{"compound": "ZnAlSbTe", "space_group": "No. 160", "method": "r²SCAN", "max. principal κL (300 K, BTE, r2SCAN) [W/mK]": 16.03}
{"compound": "Rb2CdO2", "space_group": "No. 60", "method": "r²SCAN", "max. principal κL (300 K, BTE, r2SCAN) [W/mK]": 1.59}
{"compound": "tetradymite-type Sb2Te2Se", "method": "r2SCAN+rVV10", "max. principal κL (300 K, BTE, r2SCAN) [W/mK]": 2.55}
{"compound": "MgZnS2", "space_group": "No. 115", "method": "r²SCAN", "max. principal κL (300 K, BTE, r2SCAN) [W/mK]": 18.90}